[r2SCAN+rVV10] Ca2Sn in P63/mmc: total magnetic moment per atom = 0.0 μ_B/atom
[r2SCAN+D4] ZnUO4 in R-3m, rhombohedral: total magnetic moment per atom = 0.0 μ_B/atom